Computed values

DFT-r2SCAN gives Mg2SnN (Pbcm) a volume of 17.0 Å³ per atom.
DFT-r2SCAN predicts that Na6MgCl8 (Fm-3m) has a density of 2.13 g/cm³, an energy above competing phases of -5 meV/atom and a cohesive energy of 3.35 eV/atom.
Boltzmann equation in r2SCAN gives Al10NiMgTl2F36 (P-1) (temperature: 300) a mean width of the phonons, as a share of their frequency, in r2SCAN at 300 K of 2.3 % and a share of the lattice thermal conductivity that is tunnelling between modes at 300 K by the Boltzmann equation in r2SCAN of 36.98 %.
DFT-HSE06 gives CuBe2InSe4 (I-42m) a theoretical least direct gap of 2.23 eV, a density of 5.13 g/cm³ and an energy above competing phases of 50 meV/atom.
DFT-r2SCAN predicts that RbCsSiO3 (010) (C2/m) has a surface energy of 0.25 J/m².
DFT-r2SCAN gives aluminum trichloride (001) (Fddd) a surface energy of 0.12 J/m².
DFT-r2SCAN predicts that NaC6 (R-3m) (spin-orbit: if heavy) has a logarithmic mean energy of the phonons that couple in r2SCAN, with any correction for spin-orbit coupling of 74.1 meV, a London penetration depth without defects in r2SCAN, with any correction for spin-orbit coupling of 47 nm, a coherence length without defects in r2SCAN, with any correction for spin-orbit coupling of 28 nm, a spread of the superconducting gap over the Fermi surface in r2SCAN, with any correction for spin-orbit coupling of 81 % and a product of λ and the phonons' mean square energy in r2SCAN, with any correction for spin-orbit coupling of 8264 meV².
DFT-r2SCAN gives the (11-1) surface of Hg2WO4 (Pc) (remark: may be polar) a surface energy of 0.54 J/m².
DFT-r2SCAN predicts that CaLa(O2)2F (Cmcm) has a volume of 13.3 Å³ per atom.
DD-RSH-CAM with spin-orbit coupling predicts that Be3TeSe2 (P3_1) has a theoretical excess of the least direct gap over the band gap by DD-RSH-CAM of 0.43 eV.
r2SCAN+rVV10 predicts that CH3NH3Na2InSi(BF4)2F6 (R3m) has a shear modulus of 11 GPa and a Young's modulus of 30 GPa.
DFT-r2SCAN gives the rhenium technetium oxide ReTcO6 (P4/mmm) a net moment of 0.00 μB per atom.